Calculated properties

## Ta2NbPt (space group Fm-3m, #225)
PBEsol results
electron-phonon resistivity at 300 K: 37 micro-ohm cm